DFT results

PtNa2H4 (space group I4/mmm), +3% biaxial strain in the (100) plane, other dimensions held; PBEsol; mean distance to the nearest neighbour 1.901 Å; shortest distance from Pt to its first shell of neighbours 1.651 Å; longest distance from Pt to its first shell of neighbours 1.651 Å